Simulation summary

PBEsol at r2SCAN's lattice predicts that a F–C defect pair (F_O–C_O) in alpha-aluminium oxide (C1 geometry, q = -3) has a mean distance from C to 3 Al neighbours (for the defect's C, 80-site cell, one k-point) of 1.907 Å and a bond length F-Al (the shortest at the defect, 80-site cell, one k-point) of 1.801 Å.